[r²SCAN+U] triclinic ZrFeF6 [P-1]: Fe 3d orbital occupancy per atom = 6.1, VBM-referenced center of mass of the occupied Fe 3d partial DOS = -3.31 eV, Zr 4d orbital occupancy per atom = 1.5, VBM-referenced center of mass of the occupied Zr 4d partial DOS = -6.37 eV, F 2p orbital occupancy per atom = 5.6, VBM-referenced center of mass of the occupied F 2p partial DOS = -5.41 eV
[r²SCAN+rVV10] monoclinic RhAgTe4 [P2/m]: Te 5p orbital occupancy per atom = 4.2, occupied Te 5p band center relative to the Fermi level = -3.27 eV
[r²SCAN] orthorhombic Ga2Au10Ca [Fmmm]: Au 5d orbital occupancy per atom = 9.7, occupied Au 5d band center relative to the Fermi level = -4.63 eV, Ga 4s orbital occupancy per atom = 1.2, occupied Ga 4s band center relative to the Fermi level = -7.61 eV, Ga 4p orbital occupancy per atom = 2.6, occupied Ga 4p band center relative to the Fermi level = -4.57 eV
[r²SCAN] Pr5Si3N9 [Cmce]: Pr 5d orbital occupancy per atom = 1.4, VBM-referenced center of mass of the occupied Pr 5d partial DOS = -2.58 eV, Si 3p orbital occupancy per atom = 1.1, VBM-referenced center of mass of the occupied Si 3p partial DOS = -4.61 eV, N 2p orbital occupancy per atom = 4.3, VBM-referenced center of mass of the occupied N 2p partial DOS = -2.48 eV
[r²SCAN+U+rVV10] triclinic C6H20CuNiO16 [P-1]: C 2p orbital occupancy per atom = 2.2, VBM-referenced center of mass of the occupied C 2p partial DOS = -6.23 eV, O 2p orbital occupancy per atom = 4.9, VBM-referenced center of mass of the occupied O 2p partial DOS = -4.61 eV
[r²SCAN+rVV10] orthorhombic ordered Hg0.5Cd0.5Te [Pmn2_1]: Hg 5d orbital occupancy per atom = 10, VBM-referenced center of mass of the occupied Hg 5d partial DOS = -6.88 eV, Cd 4d orbital occupancy per atom = 10, VBM-referenced center of mass of the occupied Cd 4d partial DOS = -8.57 eV, Te 5s orbital occupancy per atom = 1.9, VBM-referenced center of mass of the occupied Te 5s partial DOS = -11.13 eV
[r²SCAN] Ti2CBi [R-3m]: Ti 3d orbital occupancy per atom = 2.8, occupied Ti 3d band center relative to the Fermi level = -2.43 eV, C 2p orbital occupancy per atom = 3.4, occupied C 2p band center relative to the Fermi level = -3.65 eV, Bi 6s orbital occupancy per atom = 1.8, occupied Bi 6s band center relative to the Fermi level = -11.67 eV
[r²SCAN] monoclinic Ag2Mg4Ba3 [C2/m]: Ba 5p orbital occupancy per atom = 6.0, occupied Ba 5p band center relative to the Fermi level = -14.27 eV, Ag 4d orbital occupancy per atom = 9.9, occupied Ag 4d band center relative to the Fermi level = -5.02 eV
[r²SCAN+rVV10] C16H18Cs2N4O12V2 [P-1]: O 2p orbital occupancy per atom = 4.8, VBM-referenced center of mass of the occupied O 2p partial DOS = -3.62 eV, N 2p orbital occupancy per atom = 3.3, VBM-referenced center of mass of the occupied N 2p partial DOS = -4.65 eV, H 1s orbital occupancy per atom = 0.6, VBM-referenced center of mass of the occupied H 1s partial DOS = -6.38 eV
[r²SCAN] tetragonal Bi2Pd2HfMg [I-42d]: Hf 5d orbital occupancy per atom = 2.8, occupied Hf 5d band center relative to the Fermi level = -2.97 eV, Pd 4d orbital occupancy per atom = 9.3, occupied Pd 4d band center relative to the Fermi level = -4.23 eV, Bi 6s orbital occupancy per atom = 1.7, occupied Bi 6s band center relative to the Fermi level = -11.83 eV
[r²SCAN] cubic SnAl4Y [F-43m]: Sn 5p orbital occupancy per atom = 2.2, occupied Sn 5p band center relative to the Fermi level = -3.35 eV
[r²SCAN] tetragonal AuPdVTa [P4mm]: Au 5d orbital occupancy per atom = 9.6, occupied Au 5d band center relative to the Fermi level = -5.03 eV